Simulation summary

gaseous (SiMe2O)3, name: hexamethylcyclotrisiloxane
functional: G0W0@ωB97X-D3(BJ)//ωB97X-D3(BJ)
remark: not checked against measurements
IE of occupied level 15, numbered from the top with degenerate levels merged: 22.2 eV
IE of occupied level 16, numbered from the top with degenerate levels merged: 22.8 eV
IE of occupied level 17, numbered from the top with degenerate levels merged: 29.9 eV
IE of occupied level 18, numbered from the top with degenerate levels merged: 31.0 eV

cubic Ge (Fd-3m), interstitial Ge at the full screw dislocation core, Burgers vector 1/2⟨110⟩, line along ⟨110⟩, core structure: glide set, reconstructed with a double period, one defect per 16.1 Å of line
functional: r2SCAN meta-GGA
remark: this method missed its lab check in Si; the clean core has a lower form
binding energy to the dislocation (positive = attractive) at a Fermi level 0.05 eV above the VBM: 2.33 eV
binding energy to the dislocation (positive = attractive) at a Fermi level 0.15 eV above the VBM: 2.53 eV

HfSiO4 on Si(001), O atom (bonded to 2 Si at 1.68 to 1.78 Å and 1 Hf at 2.50 Å; 1.8 Å from the defect's centre; 0.3 Å into the amorphous HfSiO4 from the interface) at a Si dangling bond (backed by two Si and one O) (charge -1; 0.3 Å into the Si from the interface) in a stack
functional: HSE06 ΔSCF
remark: atoms' shifts narrowly missed their lab check; one small model of the interface
XPS binding-energy shift of O 1s from the same atom's defect-free value: -0.62 eV

zinc-blende ZnS(110), with one H2S for each top Zn, a third of them split into SH and H, reaction S-H* + Si2Cl6 → S-Si(SiCl3)Cl2* + HCl (first ligand exchange; SiCl3 = trichlorosilyl), 1.22 nm² surface cell
functional: transition-state theory on r2SCAN+rVV10
remark: this method missed its lab check on barriers; the reference surface relaxed to a lower form
log10 of the surface reaction rate constant in s⁻¹, starting from the adsorbed state, at 300 °C: 5.5
log10 of the surface reaction rate constant in s⁻¹, starting from the adsorbed state, at 400 °C: 6.4

2H-MoS2 (P63/mmc), C on S's site next to C on S's site, 2H polytype, at the measured lattice, charge -1, D3h symmetry, atom: one of the defect's two C, with 1 C and 3 Mo as neighbours
functional: r2SCAN meta-GGA
largest principal self-force constant with all other atoms frozen: 18.8 eV/Å²
intermediate principal value of the onsite force-constant tensor Φii (all other atoms clamped): 18.7 eV/Å²
minimum principal value of the onsite force-constant tensor Φii (all other atoms clamped): 15.0 eV/Å²

Au (Fm-3m), cleavage through a sheet of Ni on Au sites in the (111) plane, 3.39 Ni per nm² or 1 per 4 primitive cells of the plane, neutral cell, cut between atomic planes 2.38 Å apart
functional: r2SCAN meta-GGA
remark: not checked against measurements
relaxed cleavage energy (sum over both faces): 2.01 J m-2

zinc-blende InP (F-43m), O on P's site next to interstitial H, charge +2, Cs symmetry, local vibrational mode: the highest of 5, mainly a stretch of O-H
functional: HSE06 at r2SCAN's lattice
remark: the structure may be metastable in r2SCAN
vibrational wavenumber in the harmonic approximation using a cell with 64 sites and a single k point: 3705 cm^-1

interstitial H in amorphous SnO2
functional: r2SCAN meta-GGA
remark: a learned potential made the glass; not checked against measurements; the RPA puts such levels lower in energy
width (standard deviation) of the distribution of (+1/-1) transition levels over sites (charge -1 limited to the hydride form): 0.29 eV